Crystal & Symmetry & Case & Method & Remark & Orbital MR (B ⊥ I, Bλ = 100 T nm, three-axis average) [%] & Orbital MR (B ⊥ I, Bλ = 1000 T nm, three-axis average) [%] & Longitudinal Lorentz-force magnetoresistance Δρ/ρ$_{0}$ (three-axis mean, B × mean free path = 100 T nm) [%] & Longitudinal Lorentz-force magnetoresistance Δρ/ρ$_{0}$ (three-axis mean, B × mean free path = 1000 T nm) [%] \\
\hline
D022 Al3Nb & I4/mmm & r2SCAN structure & PBEsol + Boltzmann transport with a constant mean free path & not checked against measurements & 2.2 & 71 & 0.40 & 5.8 \\
theta-CuGa2 & P4/mmm & r2SCAN structure & HSE06 + Boltzmann transport with a constant mean free path & not checked against measurements & 0.84 & 32 & 0.31 & 11 \\
zvyagintsevite (Pd$_{3}$Pb) & - & cell and coordinates from the r²SCAN meta-GGA & LAK + Boltzmann transport with a constant mean free path & not checked against measurements & 2.8 & 110 & 1.1 & 12 \\
PdAl2 & Fm-3m & r2SCAN structure & r2SCAN + spin-orbit coupling + Boltzmann transport with a constant mean free path & not checked against measurements & 0.36 & 15 & 0.20 & 8.5 \\
LaPdGa6 & P4/mmm & r2SCAN structure & r2SCAN + Boltzmann transport with a constant mean free path & not checked against measurements & 4.3 & 88 & 2.1 & 27 \\
Zr$_{3}$NiO & Cmcm & relaxed using the r2SCAN functional, a the shortest axis and b the longest & r2SCAN + spin-orbit coupling + Boltzmann transport with a constant mean free path & not checked against measurements & 1.6 & 37 & 0.43 & 7.1 \\
Lu$_{3}$Ni$_{2}$Ge$_{3}$ & Cmcm & r²SCAN geometry, a < b < c setting & LAK + Boltzmann transport with a constant mean free path & not checked against measurements & 1.2 & 31 & 0.33 & 6.0 \\
YIrSi & Pnma & crystal structure from r2SCAN, cell edges b, a, c in order of increasing length & LAK + Boltzmann transport with a constant mean free path & not checked against measurements & 0.45 & 25 & 0.22 & 9.6 \\
LuPdGa & Pnma & crystal structure from r2SCAN, cell edges b, a, c in order of increasing length & HSE06 + Boltzmann transport with a constant mean free path & not checked against measurements & 2.3 & 50 & 1.1 & 19 \\
AuCu3-type YPd$_{3}$ & - & cell and coordinates from the r²SCAN meta-GGA & PBEsol + Boltzmann transport with a constant mean free path & not checked against measurements & 0.81 & 23 & 0.31 & 11 \\
D023-ZrGa$_{3}$ & - & cell and coordinates from the r²SCAN meta-GGA & r2SCAN + spin-orbit coupling + Boltzmann transport with a constant mean free path & not checked against measurements & 1.2 & 40 & 0.77 & 22 \\
SrMg & Pm-3m & r2SCAN structure & HSE06 + Boltzmann transport with a constant mean free path & not checked against measurements & 1.8 & 34 & 0.39 & 6.1 \\
B2 LuMg & Pm-3m & r2SCAN structure & r2SCAN + Boltzmann transport with a constant mean free path & not checked against measurements & 0.88 & 22 & 0.40 & 5.7 \\
ZrNi$_{4}$Zn & F$\bar{4}$3m & cell and coordinates from the r²SCAN meta-GGA & r2SCAN + spin-orbit coupling + Boltzmann transport with a constant mean free path & not checked against measurements & 1.9 & 72 & 0.94 & 21 \\
YHg$_{3}$ & P6$_{3}$/mmc & cell and coordinates from the r²SCAN meta-GGA & HSE06 + Boltzmann transport with a constant mean free path & not checked against measurements & 2.2 & 61 & 0.96 & 19 \\
Ba$_{7}$Al$_{4}$Ge$_{9}$ & Fmm2 & geometry optimized at the r²SCAN level, axis convention c < a < b & r2SCAN + spin-orbit coupling + Boltzmann transport with a constant mean free path & not checked against measurements & 3.5 & 100 & 1.2 & 21 \\
SrCu & P6$_{3}$/mmc & cell and coordinates from the r²SCAN meta-GGA & r2SCAN + Boltzmann transport with a constant mean free path & not checked against measurements; without dispersion, so weakly bound layers or chains may lie too far apart & 3.2 & 72 & 1.1 & 22 \\
LaCoAl$_{4}$ & Pmma & relaxed using the r2SCAN functional, b the shortest axis and a the longest & HSE06 + Boltzmann transport with a constant mean free path & not checked against measurements & 4.5 & 110 & 1.2 & 9.1 \\
ZrTi2H4 & Fd-3m & r2SCAN structure & HSE06 + Boltzmann transport with a constant mean free path & not checked against measurements; its Fermi surface is small, so slight doping could change this greatly; this method found a gap on its coarse mesh, which may be false & 37 & 960 & 16 & 88 \\
Ca$_{3}$Pd & Pnma & geometry optimized at the r²SCAN level, axis convention c < a < b & PBEsol + Boltzmann transport with a constant mean free path & not checked against measurements & 5.5 & 120 & 3.0 & 44 \\
Nb$_{2}$CP & P6$_{3}$/mmc & cell and coordinates from the r²SCAN meta-GGA & r2SCAN + Boltzmann transport with a constant mean free path & not checked against measurements & 1.2 & 31 & 0.43 & 12 \\
VRh3 & Pm-3m & r2SCAN structure & PBEsol + Boltzmann transport with a constant mean free path & not checked against measurements & 0.49 & 24 & 0.10 & 2.4 \\
TaBe$_{2}$ & Fd$\bar{3}$m & cell and coordinates from the r²SCAN meta-GGA & r2SCAN + spin-orbit coupling + Boltzmann transport with a constant mean free path & not checked against measurements & 0.82 & 37 & 0.41 & 13 \\
YRu$_{2}$Ge$_{2}$ & I4/mmm & cell and coordinates from the r²SCAN meta-GGA & PBEsol + Boltzmann transport with a constant mean free path & not checked against measurements & 0.69 & 20 & 0.24 & 7.0 \\